First-principles data

crystal, space group, theory, remark, mean high-frequency relative permittivity, n∞ (orientational average)
CuAgPO3, Pc, r2SCAN, doubtful, 4.438, 2.107